First-principles data

* TiTaN [P3m1]: HISS density of states within about 0.4 eV of the Fermi energy 0.217 states/eV per atom
* B₃CoFeNi [Cm, No. 8], Li incorporated on the Ni sublattice (site 2 of 2), 1 out of 6: PET-OMat-S (machine-learned potential) ΔE_sub 0.6 eV
* AlAu₂Ti [Fm3̄m, No. 225], (110)-oriented surface, 4.5 Å slab: PBEsol density of states within about 0.2 eV of the Fermi energy 0.989 states/eV per atom
* Pd₅Rh [Cmmm, No. 65], (100)-oriented surface, 7.7 Å slab: SG4 (remark: doubtful: it includes the strain energy of another functional's geometry) surface formation energy 2.1 J/m^2